Calculated properties

D03 Fe3Ge, (110) facet, 8.0-Å-thick slab
functional: PBEsol+SOC
work function: 4.71 eV

Pd-Au-Cu-Sn compound Pd2Au3CuSn6 [C2/m], (110) facet, 4.1-Å-thick slab
functional: HSE
work function: 4.22 eV

Ta-Rh-Pd compound Ta5Rh4Pd [P4/mmm], (101) facet, 5.6-Å-thick slab
functional: HSE
work function: 4.19 eV

gold oxide Au3O4 [P2_1/c], (001) facet, 8.1-Å-thick slab
functional: r²SCAN+rVV10
work function: 6.96 eV

cubic BaSi2, (001) facet, 11.7-Å-thick slab
functional: GGA-PBEsol
work function: 3.29 eV

Y-Au-Zn compound Y3AuZn2 [P-3m1], (11-20) facet, 10.0-Å-thick slab
functional: r²SCAN+SOC
work function: 3.52 eV

Pt-Sn compound Pt5Sn [C2/m], (100) facet, 4.2-Å-thick slab
functional: r²SCAN
work function: 5.11 eV

Rh-Ni-In compound Rh4NiIn5 [P4/mmm], (110) facet, 6.6-Å-thick slab
functional: HSE
work function: 4.45 eV

Y2Pd4Sn [R-3m], (10-11) surface, 11.6 Å film
functional: GGA-PBEsol
work function: 3.32 eV

Ag-Al compound Ag3Al7, (110)-cut slab, ~12 Å thick ({551} of the parent cubic lattice)
functional: GGA-PBEsol
work function: 4.12 eV

Mg-La-Co compound MgLa2Co2 [P4/mbm], (100) facet, 10.9-Å-thick slab
functional: GGA-PBEsol
work function: 2.31 eV

radium nitride RaN2 [C2/c], (010) facet, 4.5-Å-thick slab
functional: r²SCAN
work function: 1.28 eV

Rh-Pt-In compound RhPt3In [Cmcm], (001) facet, 7.9-Å-thick slab
functional: rev-vdW-DF2
work function: 5.31 eV

Cr-Al compound CrAl [Imma], (110) facet, 11.0-Å-thick slab
functional: GGA-PBEsol
remark: doubtful
work function: 4.25 eV

Fe-Al compound FeAl [Imma], (001) facet, 16.3-Å-thick slab
functional: r²SCAN
work function: 4.40 eV

Co-Ag-Al compound CoAgAl2 [I-4m2], (100) facet, 7.3-Å-thick slab
functional: HSE
work function: 4.12 eV